h-La2O3(0001), bare, etch step Br2(g) → Br and Br, at the surface (Br2 breaking its Br-Br bond), 1.20 nm² cell by rev-vdW-DF2//r2SCAN+rVV10 (remark: not checked against measurements) → adsorption energy of the pre-reaction complex (negative if exothermic) -1.13 eV, relative energy of the product (separated reactants = 0) -0.93 eV